Rb2KV3Cl18 in Imm2; SevenNet-0 (machine-learned potential); G_Hill 2.42 GPa; VRH Young's modulus 6.65 GPa; maximum phonon frequency at Γ (simulation cell) 331.0 cm-1; energy of mixing ΔE_mix (reference states: KVCl6 and RbVCl6, both in space group F-43m) -0.041 meV per atom; Hill-averaged Poisson ratio 0.376; longitudinal sound speed in the polycrystalline material 2.354 km s⁻¹